InSe (Pnnm), Cd substituting for In, 1 in 16 by DFT (PBE) (remark: doubtful: it includes the strain energy of another functional's geometry) -> substitution energy E_sub 0.80 eV